Calculated properties

low-density amorphous structure of InGaZnO$_{4}$ at 5.53 grams per cubic centimetre, O atom (bonded to 1 In and 2 Ga at 1.80 to 2.08 Å), defect-free, quenched sample 7 by LAK on r²SCAN geometries (remark: such values missed their lab check; a learned potential made the glass) => quadrupole coupling C_Q of ¹⁷O 4.98 MHz